According to r²SCAN+rVV10, the etch step (*O)SiF3 + H2O(g) → *OH + SiF3(OH)(g) (H2O breaking the last Si-O back bond; once the site has reacted with 2 HF) on hydroxylated α-cristobalite SiO₂(101) surface with a single-silanol density of 4.9 OH/nm² (simulation cell with a 1.63 nm² cross-section parallel to the surface) has a Si-O distance at the transition state (a bond that the reaction forms) of 1.73 Å, a O-H distance at the transition state (a bond that the reaction forms) of 1.24 Å, a O-H distance at the transition state (a bond that the reaction breaks) of 1.20 Å, a Si-O distance at the transition state (a bond that the reaction breaks) of 1.91 Å and a lower bound on the transition state's imaginary frequency of 1091 cm-1.